Simulation summary

According to r²SCAN with semicore states, an O atom (bonded to 3 Ga at 1.80 to 1.93 Å) in amorphous Ga-Zn oxide (Ga:Zn = 5:1) (defect-free, quenched sample 4) (remark: such values missed their lab check; a learned potential made the glass) has a ¹⁷O quadrupole coupling constant (C_Q) of 6.07 MHz. According to LAK on r²SCAN geometries, an O atom (neighbours Ga at 1.85 Å (which has 3 O), Zn at 2.01 Å (4 O), In at 2.33 Å (5 O), In at 2.46 Å (6 O); 2.61 Å from the defect) at an O vacancy holding one H (charge -1; as H on metal; the missing O was bonded to 1 Ga and 3 Zn; nearest metals Ga at 1.8 Å, Zn at 1.9 Å, Zn at 2.5 Å, Zn at 2.9 Å and Zn at 3.3 Å) in amorphous oxide with a metal composition of In:Ga:Zn = 2:1:3 (remark: such values missed their lab check; a learned potential made the glass; it may ionize in a larger cell; metals trap two of the electrons, and in HSE06 such forms are almost never as stable as charge +1) has a ¹⁷O quadrupole coupling constant (C_Q) of 3.53 MHz and a quadrupolar asymmetry of 0.07. At the LAK on r²SCAN geometries level, an O atom (bonded to 1 In and 2 Ga; 3.95 Å from the defect) at interstitial H (charge +1; as a hydroxyl; nearest metals Ga at 2.3 Å, In at 2.5 Å, In at 2.5 Å, Ga at 2.6 Å and Ga at 2.8 Å) in amorphous oxide with a metal composition of In:Ga:Zn = 1:4:1 (remark: such values missed their lab check; a learned potential made the glass) shows a ¹⁷O quadrupole coupling constant (C_Q) of 4.87 MHz. At the r2SCAN meta-GGA level, an O atom (bonded to 1 Ga and 2 Zn; 2.37 Å from the defect) at an O vacancy holding one H (charge +1; as H on metal; the missing O was bonded to 2 Ga and 2 Zn; nearest metals Ga at 1.7 Å, Ga at 2.2 Å, Zn at 2.5 Å, Zn at 2.5 Å and Zn at 2.9 Å) in amorphous GaZnO_x (Ga/Zn = 2/1) (remark: such values missed their lab check; a learned potential made the glass) shows a ¹⁷O quadrupole coupling constant (C_Q) of 5.34 MHz and a quadrupolar asymmetry of 0.17. At the r²SCAN with semicore states level, an O atom (bonded to 1 Ga and 2 Zn at 1.87 to 1.99 Å) in amorphous Ga-Zn oxide (Ga:Zn = 1:1) (defect-free, quenched sample 5) (remark: such values missed their lab check; a learned potential made the glass) shows a ¹⁷O quadrupole coupling constant (C_Q) of -4.37 MHz. At the LAK on r²SCAN geometries level, an O atom (bonded to 3 In at 2.07 to 2.15 Å) in amorphous In-Ga-Zn oxide (In:Ga:Zn = 3:2:1) (defect-free, quenched sample 3) (remark: such values missed their lab check; a learned potential made the glass) shows a ¹⁷O quadrupole coupling constant (C_Q) of 3.79 MHz. At the LAK on r²SCAN geometries level, an O atom (bonded to 1 In and 3 Ga; 3.62 Å from the defect) at an O vacancy holding one H (charge -1; as H on metal; the missing O was bonded to 2 Ga; nearest metals Ga at 1.4 Å, Ga at 1.7 Å, Ga at 2.6 Å, In at 2.9 Å and In at 3.5 Å) in amorphous InGaO_x (In/Ga = 1/2) (remark: such values missed their lab check; a learned potential made the glass; metals trap two of the electrons, and in HSE06 such forms are almost never as stable as charge +1) shows a ¹⁷O quadrupole coupling constant (C_Q) of 2.20 MHz. At the LAK on r²SCAN geometries level, an O atom (bonded to 4 Ga at 1.96 to 2.19 Å) in amorphous InGaO_x (In/Ga = 1/5) (sample 3, generated by quenching, no defect introduced) (remark: such values missed their lab check; a learned potential made the glass) shows a ¹⁷O quadrupole coupling constant (C_Q) of -2.00 MHz. At the HSE06 on r²SCAN geometries level, an O atom (bonded to 1 In and 2 Ga; 3.96 Å from the defect) at interstitial H (charge +1; as a hydroxyl; nearest metals Ga at 2.6 Å, In at 2.7 Å, In at 2.8 Å, In at 2.8 Å and Ga at 3.1 Å) in amorphous In-Ga oxide (In:Ga = 2:1) (remark: such values missed their lab check; a learned potential made the glass) shows a ¹⁷O quadrupole coupling constant (C_Q) of 3.25 MHz. At the LAK on r²SCAN geometries level, an O atom (bonded to 1 In, 2 Ga and 1 Zn; 3.22 Å from the defect) at an O vacancy holding two H (charge 0; as two H on metals; the missing O was bonded to 2 Ga and 1 Zn; nearest metals Ga at 1.7 Å, Zn at 2.6 Å, Ga at 2.6 Å, Ga at 3.1 Å and Ga at 3.1 Å) in amorphous In-Ga-Zn oxide (In:Ga:Zn = 1:2:1) (remark: such values missed their lab check; a learned potential made the glass; includes a lasting rearrangement of the glass; the sign means little, as η is near 1) shows a ¹⁷O quadrupole coupling constant (C_Q) of -0.87 MHz. According to HSE06 on r²SCAN geometries, an O atom (bonded to 4 Zn; 2.97 Å from the defect) at interstitial H (charge -1; as H on metal; nearest metals Zn at 1.6 Å, Zn at 1.7 Å, Ga at 2.7 Å, Zn at 3.0 Å and Ga at 3.5 Å) in amorphous Ga-Zn oxide (Ga:Zn = 1:2) (remark: such values missed their lab check; a learned potential made the glass; usually not the lowest form at this charge; includes a lasting rearrangement of the glass) has a ¹⁷O quadrupole coupling constant (C_Q) of -1.93 MHz. At the r2SCAN meta-GGA level, an O atom (bonded to 2 In and 1 Ga; 2.57 Å from the defect) at an O vacancy with one H 5.5 Å away (charge +1; as H on metal; the missing O was bonded to 1 In and 2 Ga; the metals nearest to the vacant site are Ga at 1.8 Å, Ga at 2.1 Å, In at 2.3 Å, Ga at 2.8 Å and Ga at 3.3 Å) in amorphous oxide with a metal composition of In:Ga:Zn = 2:3:1 (remark: such values missed their lab check; a learned potential made the glass) shows a ¹⁷O quadrupole coupling constant (C_Q) of 4.07 MHz and a quadrupolar asymmetry of 0.41.